Computed values

Crystal; Space group; Case; Theory; Remark; Result
4H-SiC; P63mc; F on C's site next to Ge on Si's site, 4H polytype, charge 0, spin 1/2, on the hexagonal site of Si and the quasi-cubic site of C, about C1 symmetry, nucleus: Si with 4 C at 1.86 to 1.89 Å, 3.33 Å from the atom with the most spin; PBEsol on HSE06 geometries; -; net spin on the atom (in its Voronoi cell) 0.018 electrons
reaction SiH3CH3* → CH3* + SiH3* on Si-terminated Mo3Si(110) precovered with 7.4 CH3 per nm²; -; slab area 1.35 × 10⁻¹⁴ cm² per cell; r2SCAN+rVV10//rev-vdW-DF2; "the same calculation in rev-vdW-DF2 missed its lab check on clean surfaces' barriers; the layer rearranges into a lower form than its reference; the layer has a lower arrangement that the search missed; the layer rearranges into a higher form than its reference, and a lower one may exist"; reverse activation barrier from the separately adsorbed products 0.29 eV
CH2OH on CH2CHCH2/Mo(321) at a precoverage of 2.7 CH2CHCH2/nm²; -; slab area 1.11 × 10⁻¹⁴ cm² per cell; RPBE//rev-vdW-DF2; the same calculation in rev-vdW-DF2 missed its lab check on clean surfaces; "formation energy (against CH4(g), H2O(g) and H2(g)) 1.71 eV; change in adsorption energy from the clean surface (positive if weaker) 0.73 eV"
hydroxylated β-Ga2O3(010) (5.8 terminal OH/nm², 5.8 bridging OH/nm²); -; "C atom (in C4H10GaO3; bonded to 2 H, O and C) of the adsorbed product of the step O-GaEt2* + O3 → O-GaEt(CH2CH2-OOOH)* (earlier: GaEt3 binds at O-H and loses Et as C2H6), 0.73 nm⁻² coverage"; PBEsol ΔSCF on r2SCAN+rVV10 geometries; "not checked against measurements; the product may have lower forms"; core-level C 1s binding-energy shift (relative to C bonded to 3 H and C in gaseous GaEt3) 1.04 eV
Bi3 adsorbed on single-layer 1T-SnS2; -; best structure from the search, no reaction with the substrate; PBEsol; the same calculation in r2SCAN+rVV10 missed its lab check; binding energy per atom against free atoms (positive if bound) 2.28 eV
B-diniobium pentoxide; -; Cu substitutional on Nb; DD-RSH-CAM; -; "distance from the Cu atom to its nearest neighbour, O (charge +3) 1.92 Å; displacement of the Cu atom from the lattice site (charge +3) 0.43 Å; distance from the Cu atom to its nearest neighbour, O (charge +1) 1.87 Å; displacement of the Cu atom from the lattice site (charge +1) 0.53 Å; distance from the Cu atom to its nearest neighbour, O (charge 0) 1.94 Å; displacement of the Cu atom from the lattice site (charge 0) 0.37 Å"
monoclinic zirconium(IV) oxide; P2_1/c; Mo substitutional on Zr, charge 0, spin 1, about C1 symmetry, nucleus: O with 1 Mo at 2.12 Å and 3 Zr at 2.16 to 2.26 Å, 2.12 Å from the atom with the most spin; HSE06; -; "principal ¹⁷O hyperfine value (smallest in size) 0.27 MHz; principal ¹⁷O hyperfine value (middle in size) 4.41 MHz; principal ¹⁷O hyperfine value (largest in size) -5.21 MHz; core-polarization part of the isotropic ¹⁷O hyperfine coupling 1.19 MHz"
gaseous Fe(C4H6); -; name: (butadiene)iron; binary-encounter-Bethe (BEB) theory on G0W0 levels//ωB97X-D3(BJ); not checked against measurements; "electron-impact ionization rate coefficient (Maxwellian electrons, kT = 2 eV) 1.1e-15 m³/s; electron-impact ionization rate coefficient (Maxwellian electrons, kT = 3 eV) 5.7e-15 m³/s; electron-impact ionization rate coefficient (Maxwellian electrons, kT = 5 eV) 2.7e-14 m³/s; electron-impact ionization rate coefficient (Maxwellian electrons, kT = 10 eV) 1.2e-13 m³/s"
quartz-type germanium(IV) oxide; -; complex formed by a Hf substitutional on Ge and a P substitutional on Ge, charge +1, C1 symmetry, local vibrational mode: the 2nd highest of 9, mainly a stretch of O-P; r2SCAN; its lab check passed, but had no case like this; isotope shift of the harmonic wavenumber (¹⁸O in place of ¹⁶O at an O 1.53 Å from the defect's P) -30.7 cm-1
alpha-Al2O3; R-3c; Hf on Al's site next to interstitial O, charge +2, spin 1/2, about C1 symmetry, nucleus: O with 3 Al at 1.86 to 2.01 Å and 1 Hf at 1.99 Å, 2.37 Å from the atom with the most spin; HSE06; -; "principal ¹⁷O hyperfine value (smallest in size) 1.96 MHz; principal ¹⁷O hyperfine value (middle in size) 2.03 MHz; principal ¹⁷O hyperfine value (largest in size) -13.9 MHz; core-polarization part of the isotropic ¹⁷O hyperfine coupling 4.12 MHz"
indium zinc oxide (amorphous, 1 In per 2 Zn); -; O atom (bonded to 2 In and 3 Zn at 2.08 to 2.29 Å), quenched structure 7, no defects; HSE06 on r2SCAN geometries; "such values missed their lab check; a learned potential made the glass"; quadrupole coupling C_Q of ¹⁷O -2.68 MHz
H2 adsorbed on the H-precovered (17.9 nm⁻²), Co/Si-terminated CoSi(100) surface; -; slab area 1.17 × 10⁻¹⁴ cm² per cell; optB88-vdW//rev-vdW-DF2; "the same calculation in rev-vdW-DF2 missed its lab check on clean surfaces; it binds differently on the clean surface"; change in adsorption energy from the clean surface (positive if weaker) 0.50 eV